Computed values

With r2SCAN, we obtain for AuNi2Sc5 (I4/mcm, No. 140) a Js of 0.063 T and a spin polarization of the density of states at the Fermi level of 13 %.
With r2SCAN, we obtain for Cu2Si (C2/m) a volume-normalised absorption cross-section of a small spherical particle in water over 400–700 nm of 13 μm²/μm³ and a volume-normalised absorption cross-section of a small spherical particle in water over 700–1350 nm of 4.0 μm²/μm³.
Calculations on Pu2Cs2O7 (C2/m, No. 12) with r2SCAN yield a calculated electronic band gap of 0.6 eV.
With r2SCAN, we obtain for Al3IrMg2 (R-3m, No. 166) an interband part of Im ε(ω) at a photon energy of 0.5 eV of 50, an interband part of Im ε(ω) at a photon energy of 0.75 eV of 30, an interband part of Im ε(ω) at a photon energy of 1 eV of 30, an interband part of Im ε(ω) at a photon energy of 1.25 eV of 33, an interband part of Im ε(ω) at a photon energy of 1.5 eV of 31 and an interband part of Im ε(ω) at a photon energy of 2 eV of 26.